Within WC, TiV2WN4 in Pmm2 (remark: doubtful: it includes the strain energy of another functional's geometry) is found to have an E_f of -1.53 eV per atom. Within PET-OMat-S (machine-learned potential), KIrMnAs₂ in I-4m2, #119 is found to have a cell volume per atom of 21.6 Å³/atom. Pd₃AgCuIn in P-6m2, #187 (2.5 GPa) was studied in GGA-PBEsol, where its unit cell dimension a equals 4.401 angstrom, its cell parameter along the c axis equals 5.421 angstrom, its density ρ equals 11.06 g cm⁻³, its mean nearest-neighbour distance equals 2.582 angstrom and its Pd-site bond distance averaged over the first neighbor shell equals 2.829 angstrom. InGeSbTe₄ in I-4m2, #119 (6 GPa) was studied in GGA-PBE, where its N(E) within ~0.2 eV of EF equals 0.346 states/eV per atom. LaNdH₆ in R-3m, #166 was studied in PET-OMat-S (machine-learned potential), where its cell volume per atom equals 10.4 Å³/atom. anhydrite (anhydrous calcium sulfate) (-0.5% (100) biaxial strain) was studied in GGA-PBEsol, where its frequency of the lowest Γ-point optical mode (negative values denote imaginary frequencies) equals 55.56 1/cm, its one-third of the trace of the high-frequency dielectric tensor equals 2.752 and its orientationally averaged refractive index in the long-wavelength limit equals 1.659. In experiments on unstrained CaSO4 (Cmcm), the refractive index is 1.6 (powder). In experiments on unstrained CaSO4 (anhydrite, Cmcm), the electronic permittivity is 2.5 (polycrystal, at optical frequencies). AlBN₂ in Pmm2, #25 was studied in r2SCAN+rVV10, where its average electron effective mass equals 0.47 m_0. Ir₁₁Ni in P-6m2, #187 (4 GPa) was studied in r2SCAN meta-GGA, where its cell volume per atom equals 13.9 Å³/atom. Within GGA-PBE, GdSeS in P4/nmm, #129 is found to have a magnetic moment per atom of 2.30 Bohr magnetons per atom. HfLu in P-6m2, #187 (with the lattice vectors of HfZr) was studied in GGA-PBE, where its N(E) within ~0.2 eV of EF equals 1.227 states/eV per atom and its average vF equals 2.905 10⁵ m/s. Within PBE+U, BaGdGe in Pnma is found to have a magnetic moment per atom of 2.66 Bohr magnetons per atom. CaAuAs in P6₃/mmc, #194 was studied in GGA-PBE, where its E_f equals -0.87 eV per atom.